DFT results

With HSE, we obtain for a strontium substitutional on indium in IGZO (ZnInGaO4) in R3m (Δμ_i = 0 for all elements, relative to the elemental phases) (remark: a lower state may be missing; not checked against measurements) a formation energy ΔE_f with the Fermi level at the center of the bandgap of -0.53 eV, a defect charge state q (E_F at midgap) of -1 e and a formation energy (charge -1, Fermi level at VBM) of 0.99 eV.
With PBE0-D3(BJ)//ωB97X-D3(BJ), we obtain for dissociative ionisation of gas-phase H2S2 by electron impact, giving SH⁺, neutral SH and 2 outgoing electrons (parent molecule: disulfane) (remark: not checked against measurements) a thermochemical reaction threshold ΔE(0 K) of 13.07 eV.
With r²SCAN+rVV10 with PBEsol's Born charges and ε∞, we obtain for TiO2:Sn (rutile, 1 Sn_Ti in 8 f.u.) (monodomain P1 film, (101) orientation, epitaxially clamped to MoO2, axes of the rutile aristotype, constant-strain response at 0 K) (remark: this method missed its lab check; for one orientation of the dopants; the cell is polar, so this may be a frozen ferroelectric's response; undoped rutile TiO2 comes out much too soft) a lowest principal static dielectric constant of 83.1, a principal static dielectric constant ε_2 (ε_1 ≤ ε_2 ≤ ε_3) of 96.7 and a max. principal static k-value of 129.
With DD-PBE0 on HSE06 geometries, we obtain for an aluminum substitutional on hafnium in hafnium zirconate (HfZrO4) in Pc (polar orthorhombic phase, Hf and Zr in alternate (001) planes, charge 0, spin 1/2, about C1 symmetry, nucleus: Zr with 7 O at 2.01 to 2.40 Å, 2.4 Å from the atom with the most spin) (remark: a lower, rearranged state exists) a quadrupole interaction constant eQV_zz/h for zirconium-91 of -50.6 MHz and a Voronoi spin population of the atom of -0.006 electrons.
With optB88-vdW//r²SCAN+rVV10, we obtain for tetrakis(dimethylamido)hafnium adsorbed on a full inhibitor layer of butanethiol (bound by BuSH + OH* → C4H9S* + H2O; 3.3 per nm²), less one molecule per cell, on OH-terminated amorphous HfO2 (6.7 OH nm⁻²) (1.19 nm² surface unit cell) (remark: not checked against measurements; one patch of a glass that a learned potential made) a molecular adsorption energy (negative if bound) of -1.09 eV.
With PBEsol on r²SCAN+rVV10 geometries, we obtain for N in place of O at the 180° domain wall on (100) in polar orthorhombic (Pca21) Hf0.5Zr0.5O2 (with the tetragonal pattern kept and the polar layers in register, cations ordered in planes that alternate along c, charge -1, defect at (0.25, 0.75, 0.25) of the non-polar parent's cell, 3-fold O site, one defect per 51 Å² of wall, wall moving with oxygen staying in its cation tetrahedron) (remark: not checked against measurements; depends on the cell's width) an activation energy for motion of an equal area of pristine domain wall of 0.294 eV.
Calculations on the Σ37 (743)[-111] symmetric tilt grain boundary in CsCl-type RuAl with RPBE (remark: not checked against measurements; may depend on the cell's size) yield a separation work of 3.50 J/m^2.
Calculations on Au on Si's site next to Sb on Si's site in diamond cubic Si in Fd-3m (net spin 2 μB at charge 0 and 1 μB at charge -1) with DD-r²SCAN (remark: the spin is unsure) yield an acceptor level (0/−1) above E_v of 0.77 eV and an acceptor level (0/−1) below E_c of 0.38 eV.
Calculations on an extra Mo atom in amorphous AlN (charge +4, Fermi level at mid-gap, mean over cells' lowest sites) with r²SCAN+rVV10 on r²SCAN geometries (remark: not checked against measurements; a learned potential made the glass) yield a solution energy with bulk molybdenum as the reference state of 5.53 eV and a solution energy with a gas-phase Mo atom as reference of -0.46 eV.
With HSE06 on r²SCAN geometries, we obtain for vacancy-assisted cobalt migration in tungsten hemicarbide (W2C) in P-31m (on the W sublattice, in a pair with one W vacancy) (remark: not checked against measurements; a lower path may be missing; a hybrid on so coarse a k-mesh is unreliable in a metal; activation energies built on it missed their lab check) an activation energy for migration in the [001] direction of 2.68 eV.
With PBE0-D3(BJ)//ωB97X-D3(BJ), we obtain for the gas-phase dissociative electron attachment e⁻ + MoCp2Cl2 → MoCp2Cl + Cl⁻ (remark: not checked against measurements) a thermochemical reaction threshold ΔE(0 K) of -0.65 eV.
With HISS, we obtain for V_O with H and F added, near the amorphous Al2O3/amorphous InGaZnO4 interface (2.0 Å from interface 1 on the amorphous Al2O3 side) (remark: one site in one model; a lower structure may be missing; not checked against measurements) a passivation reaction energy (exothermic negative), chemical potentials from H2 and F2 molecules, Fermi level at midgap of amorphous InGaZnO4 of -5.27 eV and a passivation reaction energy (negative if exothermic) from HF (Fermi level at mid-gap of amorphous InGaZnO4) of -2.23 eV.
Calculations on Al migration by the vacancy mechanism in IrO2 in P42/mnm (on Ir's site, paired with a vacancy of Ir) with RPBE on r²SCAN geometries (remark: not checked against measurements; activation energies built on it missed their lab check) yield an activation energy for migration in the [001] direction of 4.10 eV and an upper bound on the barrier to 3D long-range migration, E_m of 4.21 eV.
With ωB97M-V//ωB97X-D3(BJ), we obtain for the gas-phase dissociative electron attachment e⁻ + SbMe2(NHMe) → SbMe2 + NHMe⁻ (remark: not checked against measurements) a thermochemical reaction threshold ΔE(0 K) of 2.09 eV.
With transition-state theory on optB88-vdW//r²SCAN+rVV10, we obtain for tricarbonyl(trimethylenemethane)ruthenium adsorbed on Cl-terminated α-cristobalite SiO2(101) (4.9 Cl/nm²) (surface cell area 1.63 nm², p = 10 Pa) (remark: not checked against measurements) a common logarithm of the fraction of sites occupied by the intact molecule at equilibrium at 250 °C, disregarding reactions of -8.3.
Calculations on Si-terminated NiSi2(111) with an adlayer of N(CH3)2 (1.15 nm² surface supercell) with optB88-vdW//rev-vdW-DF2 (remark: not checked against measurements; the surface itself rearranges; a forced packing, past saturation) yield an average formation energy per adsorbate at a coverage of 6.9 nm⁻², relative to gas-phase CH4, NH3 and H2 of 2.15 eV.